Formula & Case & Method & Remark & Result \\
\hline
monolayer HfSe2 on a polar monolayer of CuBiP2Se6 & √3×√3 on 1×1 cells, rotated by 30°, the polar layer strained to fit, the polar layer's dipole towards HfSe2, which lies on its side with the Cu & r2SCAN+rVV10 & not checked against measurements & valence band discontinuity (E_v of HfSe2 minus E_v of the polar layer) -0.199 eV; vacuum-aligned VBM of HfSe2 (vacuum taken below the polar layer) -6.140 eV; conduction band offset of HfSe2 relative to the polar layer -0.995 eV; HfSe2 CBM referenced to the vacuum level on the polar-layer side -5.196 eV \\
monolayer InTe isostructural with GaSe, on a monolayer of polar Ga2Se3 isostructural with α-In2Se3 & √3×√3 on 2×2 cells, rotated by 30°, the polar layer strained to fit, the polar layer's dipole away from GaSe-type InTe, which lies on its sixfold side & r2SCAN+rVV10 & not checked against measurements & valence band offset (GaSe-type InTe's edge minus the polar layer's) 0.552 eV; valence band edge of GaSe-type InTe relative to the vacuum below the polar layer -4.388 eV; conduction band offset (GaSe-type InTe's edge minus the polar layer's) 1.060 eV; conduction band edge of GaSe-type InTe relative to the vacuum below the polar layer -2.494 eV \\
monolayer ZrS2 on a polar monolayer of CuInP2Se6 & √3×√3 on 1×1 cells, rotated by 30°, the polar layer strained to fit, the polar layer's dipole away from ZrS2, which lies on its side without the Cu & r2SCAN+rVV10 & not checked against measurements & valence band discontinuity (E_v of ZrS2 minus E_v of the polar layer) -0.820 eV; vacuum-aligned VBM of ZrS2 (vacuum taken below the polar layer) -6.370 eV; conduction band offset of ZrS2 relative to the polar layer -0.741 eV; ZrS2 CBM referenced to the vacuum level on the polar-layer side -4.835 eV \\